Calculated properties

GaGe4Pd3Sr2 in P-4m2, no. 115 by r2SCAN → N_4d(EF) of Sr in states/(eV·Sr atom) 0.35, N_4d(EF) of Pd in states/(eV·Pd atom) 0.27, N_4s(EF) of Ga in states/(eV·Ga atom) 0.052, N_4p(EF) of Ga in states/(eV·Ga atom) 0.16, N_4s(EF) of Ge in states/(eV·Ge atom) 0.062, N_4p(EF) of Ge in states/(eV·Ge atom) 0.47
Ag8In4Sr in I4/mmm, no. 139 by r2SCAN → N_4d(EF) of Sr in states/(eV·Sr atom) 0.61, N_4d(EF) of Ag in states/(eV·Ag atom) 0.047, N_5s(EF) of In in states/(eV·In atom) 0.086, N_5p(EF) of In in states/(eV·In atom) 0.46
Ba2Ga2Ge in C2/m by r2SCAN → N_5d(EF) of Ba in states/(eV·Ba atom) 0.49, N_4s(EF) of Ga in states/(eV·Ga atom) 0.024, N_4p(EF) of Ga in states/(eV·Ga atom) 0.41, N_4s(EF) of Ge in states/(eV·Ge atom) 0.017, N_4p(EF) of Ge in states/(eV·Ge atom) 0.15
C2MnY2 in C2/m, no. 12 by r2SCAN → N_4d(EF) of Y in states/(eV·Y atom) 0.33, N_3d(EF) of Mn in states/(eV·Mn atom) 0.37, N_2p(EF) of C in states/(eV·C atom) 0.15
Ag8BaTe6 in R-3, no. 148 by r²SCAN+rVV10 → N_4d(EF) of Ag in states/(eV·Ag atom) 0.17, N_5d(EF) of Ba in states/(eV·Ba atom) 0.25, N_5s(EF) of Te in states/(eV·Te atom) 0.013, N_5p(EF) of Te in states/(eV·Te atom) 1.10
InIrMgPd in F-43m, no. 216 by r2SCAN → N_5d(EF) of Ir in states/(eV·Ir atom) 0.55, N_4d(EF) of Pd in states/(eV·Pd atom) 0.32, N_5s(EF) of In in states/(eV·In atom) 0.048, N_5p(EF) of In in states/(eV·In atom) 0.32
BaPd4Sn12 in Im-3, no. 204 by r2SCAN → N_5d(EF) of Ba in states/(eV·Ba atom) 0.34, N_4d(EF) of Pd in states/(eV·Pd atom) 0.096, N_5s(EF) of Sn in states/(eV·Sn atom) 0.038, N_5p(EF) of Sn in states/(eV·Sn atom) 0.47
InRh2SiSr in P4/nmm, no. 129 by r2SCAN → N_4d(EF) of Sr in states/(eV·Sr atom) 0.24, N_4d(EF) of Rh in states/(eV·Rh atom) 0.37, N_5s(EF) of In in states/(eV·In atom) 0.074, N_5p(EF) of In in states/(eV·In atom) 0.43, N_3p(EF) of Si in states/(eV·Si atom) 0.27